At the PBEsol on HSE06 geometries level, the B-H pair (B(Al)–Hᵢ) in wurtzite AlN in P6₃mc, hexagonal (charge 0, spin 1/2, about Cs symmetry, nucleus: Al with 4 N at 1.89 to 1.96 Å, 3.28 Å from the atom with the most spin) (remark: this charge is never the stable one; the isotropic part lacks core polarization) shows a ²⁷Al isotropic hyperfine coupling constant of 77.4 MHz and an axial part b of the aluminum-27 hyperfine interaction (A∥ = A_iso + 2b) of 3.14 MHz.